DFT results

Crystal, Space group, Method, CBM effective mass [mₑ]
Li6SeBr2Cl2, C2/m, r2SCAN, 0.48